{"compound": "VTeSe4", "space_group": "C2/m, #12", "system": "two-dimensional crystal, 3-layer slab", "method": "rVV10", "net magnetization [μB/atom]": 0.2}
{"compound": "Mg3ZnGa4", "space_group": "P-1", "system": "neutral O interstitial, 32-atom cell", "method": "PBEsol", "electronic density of states near the Fermi level (within about 0.4 eV) [states/eV per atom]": 0.346}
{"compound": "V5Pd", "space_group": "C2/m, #12", "system": "Pt substitutional on Pd, 1/4 substitution", "method": "r2SCAN", "lattice parameter a [Å]": 4.363, "unit-cell parameter b [Å]": 12.29, "cell length c [Å]": 3.007, "average distance from the impurity site to the 14 nearest atoms [Å]": 2.788, "relative change in volume per atom [%]": 0.037}
{"compound": "Ba2LaRuO6", "space_group": "P-1", "system": "Y substituting for Ba, 1 in 6", "method": "PBEsol", "remark": "not the ground state", "net spin magnetization integrated over the cell [μ_B]": 8}
{"compound": "MgHgZn6SeSTe6", "space_group": "Cm, #8", "method": "HSE12", "remark": "doubtful: it includes the strain energy of another functional's geometry", "ΔE_mix vs. Cm Mg2Zn6SeSTe6 and Cm Hg2Zn6SeSTe6 [meV atom⁻¹]": -2.614}
{"compound": "BaSrCa2Sb2O", "space_group": "Imm2, #44", "method": "r2SCAN", "bulk modulus B_0 [GPa]": 38}
{"compound": "PbBrI", "space_group": "Pnma, #62", "system": "(100) surface, 8.7 Å thick film", "method": "PBEsol+D3(BJ)", "remark": "doubtful: it includes the strain energy of another functional's geometry", "surface energy [J m-2]": 0.3}
{"compound": "BaSr3S4", "space_group": "P4/mmm, #123", "system": "(110) surface, 15.2 Å thick film", "method": "r²SCAN+D3(BJ)", "surface energy [J m-2]": 0.5}
{"compound": "Hf2Nb2Zn", "space_group": "I4/mmm, #139", "method": "PET-OMAD-S (machine-learned potential)", "softest optical mode frequency at q = 0 (negative if unstable) [1/cm]": 70.73}
{"compound": "LaPtSi2", "space_group": "C2/c", "method": "SOGGA", "electronic density of states near the Fermi level (within about 0.4 eV) [states/eV per atom]": 0.373}
{"compound": "Al6N5P", "space_group": "P31m, #157", "system": "neutral N antisite on the Al site (site 2 of 3), 36-atom supercell, referenced to the pure elements", "method": "HSE06", "formation energy E_f [eV]": 10.6}
{"compound": "CaPdIn2", "space_group": "Cmcm, #63", "system": "(001) surface, 15.5 Å thick film", "method": "r2SCAN", "mean distance to the closest neighbouring atom [Å]": 2.808, "film thickness (nucleus to nucleus) [Å]": 14.65, "closest atom–atom distance [Å]": 2.740}
{"compound": "ScCoCuSn", "space_group": "F-43m, #216", "system": "Au substitutional on Cu, 1/8 substitution", "method": "r²SCAN+rVV10", "electronic density of states near the Fermi level (within about 0.4 eV) [states/eV per atom]": 0.678}
{"compound": "Co2Pd2Ni", "space_group": "R3m, #160", "system": "(11-20) surface, 6.5 Å thick film", "method": "r2SCAN", "net magnetization [μB/atom]": 1.1}
{"compound": "LaNiO3", "space_group": "R-3c", "method": "PBEsol+DMFT", "largest persistent d-electron local moment in the paramagnet [μ_B]": 0.535, "highest instantaneous on-site magnetic moment of the d electrons [μ_B]": 1.340}
{"compound": "Mg3Zn4S7", "space_group": "Cm", "system": "neutral Mg vacancy (site 1 of 3), 42-atom cell", "method": "LDA", "remark": "doubtful: the moment doesn't fit the electron count, so bands are partly filled on this k-mesh", "net spin magnetization integrated over the cell [μ_B]": 1.825, "maximum local spin moment [μ_B]": 0.379}
{"compound": "Ti2TaBi", "system": "(110) film, about 12 Å thick, with Sb for the outermost Bi", "method": "HSE12s", "vacuum work function [eV]": 4.3}
{"compound": "HfTiMoPd", "space_group": "P4mm, #99", "system": "(110) surface, 9.1 Å thick film", "method": "r²SCAN+rVV10", "electronic density of states near the Fermi level (within about 0.2 eV) [states/eV per atom]": 0.942}
{"compound": "nickel germanide", "space_group": "P4/nmm, #129", "system": "(001) surface, 19.2 Å thick film", "method": "HSE06", "remark": "doubtful", "electronic density of states near the Fermi level (within about 0.2 eV) [states/eV per atom]": 0.402}
{"compound": "RuCo2PtAl4", "space_group": "R-3m, #166", "system": "neutral Ru antisite on the Pt site, 32-atom simulation cell", "method": "LDA", "electronic density of states near the Fermi level (within about 0.4 eV) [states/eV per atom]": 0.330}
{"compound": "Ti4TaAl5", "space_group": "P4/mmm, #123", "method": "SevenNet-l3i5 (machine-learned potential)", "remark": "without LO-TO splitting", "top zone-centre optical mode [1/cm]": 316}
{"compound": "CaInO2Cl", "space_group": "C2/m, #12", "system": "(100) surface, 10.8 Å thick film", "method": "HISS", "calculated smallest valence-to-conduction band gap at the same k-point [eV]": 4.069}
{"compound": "NbW3S3Se5", "space_group": "P3m1", "system": "P substituting for S (site 1 of 3), 1 in 9", "method": "GFN1-xTB (tight binding)", "electronic density of states near the Fermi level (within about 0.4 eV) [states/eV per atom]": 0.419}
{"compound": "In3Se2S", "space_group": "P3m1", "system": "neutral In-on-Se antisite (site 4 of 4), 48-atom cell, from the pure elements", "method": "LDA", "remark": "doubtful: it includes the strain energy of another functional's geometry", "formation energy E_f [eV]": 2.5}